Nb2CSe2, Si substituting for C in a sheet, 1 in 9 by PBEsol => E$_{vac}$ − E$_{F}$ 5.07 eV
K2NaYI6 [R3], S substituting for I (site 2 of 2), 1 in 18 by SOGGA => total spin magnetic moment of the cell 1.001 μ_B, largest single-site spin moment (m$_{max}$) 0.420 μ_B
Pt$_{2}$SnHfS$_{8}$ [P1], neutral sulfur self-interstitial, 24-atom supercell, elemental reference states by HSE06+D3(BJ) (remark: doubtful: it includes the strain energy of another functional's geometry) => energy of formation 0.70 eV
Al$_{3}$NiPtRh [P4mm], neutral nitrogen interstitial defect, 24-atom simulation cell by HSE12s => D(E) averaged from about 0.4 eV below to about 0.4 eV above E$_{F}$ 0.249 states/eV per atom
Cd$_{3}$PbSeS$_{3}$ [Cm] by HSE06 => E$_{f}$ -0.65 eV per atom
β-Hg, neutral helium interstitial defect, 32-atom simulation cell by PBEsol => largest displacement of a host atom 2.294 Å
CuCoRhIr [P3m1] by BEEF-vdW => D(E) averaged from about 0.4 eV below to about 0.4 eV above E$_{F}$ 0.965 states/eV per atom, DOS spin polarization near E$_{F}$ 0.66 %, largest single-site spin moment (m$_{max}$) 1.876 μ_B
zinc-blende GaSb [F-43m], neutral Ga vacancy, 32-atom cell by AM05 => computed E$_{gap}$ (HOMO-LUMO) 0.000 eV
ZnCu$_{2}$SiSe$_{2}$Te$_{2}$ [C2], substitutional boron impurity at the silicon site, 1-in-4 replacement by HSE06 (remark: doubtful: the k-mesh, or the interpolation on it, may be too coarse) => computed largest energy gap near the Fermi level 1.339 eV
SnZnCu$_{2}$SeTe$_{3}$(010) slab [Cm], 4.2 Å thick by r2SCAN => surface energy 0.40 J/m²
ZnS [Cm], substitutional carbon impurity at the sulfur site (site 4 of 5), 1-in-20 replacement by LDA (remark: doubtful: the moment doesn't fit the electron count, so bands are partly filled on this k-mesh) => total spin magnetic moment of the cell 1.766 μ_B, largest single-site spin moment (m$_{max}$) 0.877 μ_B
NiPd$_{3}$Co$_{2}$ [P3m1] by PET-OMat-S (machine-learned potential) => bulk modulus B 177 GPa
MnCaOS(100) slab [Cmc2$_{1}$], 7.5 Å thick by r2SCAN (remark: not the ground state; doubtful: the cells may differ in a second way, such as a distortion that only some of them made, so their differences needn't come from the stated change) => surface energy 0.72 J/m²
Mn$_{3}$Li$_{2}$Te$_{4}$ [Cm] by PBEsol => D(E) averaged from about 0.4 eV below to about 0.4 eV above E$_{F}$ 0.520 states/eV per atom, DOS spin polarization near E$_{F}$ -22.18 %, largest single-site spin moment (m$_{max}$) 4.064 μ_B
Zr2Ta3Si4 [P21/c] by r2SCAN => E$_{f}$ -0.87 eV per atom
SnZnSi$_{2}$O$_{7}$ [C2/c], substitutional gallium impurity at the zinc site, 1-in-4 replacement by HSE06 => lattice parameter along the a axis 6.540 Å, unit-cell parameter b 8.358 Å, unit-cell edge length c 9.368 Å, average nearest-neighbor distance at the 6-coordinate dopant site 1.998 Å, volume change per atom 0.398 %
LaZn3Al [I4mm], (100) surface, 4.3 Å film by vdW-DF-cx (remark: doubtful: it includes the strain energy of another functional's geometry) => surface energy 1.57 J/m²
RuCr$_{3}$(110) slab [P4/mmm], 4.0 Å thick by PBEsol+DMFT => largest lasting magnetic moment of any d shell in the paramagnetic regime 4.238 μ_B, highest instantaneous on-site magnetic moment of the d electrons 4.345 μ_B
Ga$_{3}$NiRh$_{2}$(101) slab [P4/mmm], 11.3 Å thick by PBEsol => D(E) averaged from about 0.2 eV below to about 0.2 eV above E$_{F}$ 0.624 states/eV per atom
Ir$_{3}$Ti$_{3}$SiGe$_{2}$ [P$\bar{6}$2m] by vdW-DF-cx => D(E) averaged from about 0.4 eV below to about 0.4 eV above E$_{F}$ 0.700 states/eV per atom
SrLi$_{2}$AsH [Cmcm], neutral lithium self-interstitial, 40-atom simulation cell by r2SCAN => largest displacement of a host atom 0.411 Å
Sc2BiSbTe6 [Cm], neutral Te vacancy (site 4 of 6), 30-atom cell, from the pure elements by LDA (remark: doubtful: it includes the strain energy of another functional's geometry) => energy of formation 2.57 eV
Sc$_{4}$CSb$_{2}$ [I4/mmm], neutral scandium vacancy (14-fold site), 35-atom simulation cell by SCAN+rVV10 => D(E) averaged from about 0.4 eV below to about 0.4 eV above E$_{F}$ 0.648 states/eV per atom
AlPt$_{8}$, (100)-oriented film, roughly 8 Å in thickness, corresponding to a {110} face of the cubic parent by v2-sregTM => E$_{vac}$ − E$_{F}$ 5.23 eV
PtIrTe$_{6}$ [R$\bar{3}$] by PET-OMat-S (machine-learned potential) => frequency of the lowest Γ-point optical mode (negative values denote imaginary frequencies) 63.84 cm⁻¹
SiC [P3m1] by HSE06 => computed largest energy gap near the Fermi level 2.666 eV, computed E$_{gap}$ (HOMO-LUMO) 2.666 eV; vs observed: SiC (4H, P63mc): band gap 3.23 eV (approximate)
BiCu$_{3}$Ba$_{2}$O$_{6}$(101) slab [P4/mmm], 11.0 Å thick by r²SCAN+rVV10 => D(E) averaged from about 0.2 eV below to about 0.2 eV above E$_{F}$ 0.371 states/eV per atom
Sn$_{3}$PbTe$_{2}$Se$_{2}$ [Cmmm] by PET-OMAD-S (machine-learned potential) (remark: doubtful: the cell and its end members may not have kept one structure) => formation energy referenced to the Cmmm phases of PbSn$_{3}$Te$_{4}$ and PbSn$_{3}$Se$_{4}$ 37.81 meV atom⁻¹
AlRbS$_{2}$ [C2/c] by r2SCAN => volume per atom 28.5 A^3/atom
PdNb2S2Se4 [C2/m], neutral Se vacancy (next to 2 Nb and 1 Pd), 27-atom cell by TM => D(E) averaged from about 0.4 eV below to about 0.4 eV above E$_{F}$ 0.349 states/eV per atom
TaLa$_{2}$N$_{3}$O [Immm] by r²SCAN+rVV10 (remark: doubtful) => electron band mass 0.30 m_e
Ce$_{2}$Si$_{7}$(110) slab [Cmmm], 22.8 Å thick by MACE-MPA-0 (machine-learned potential) => surface energy 0.98 J/m²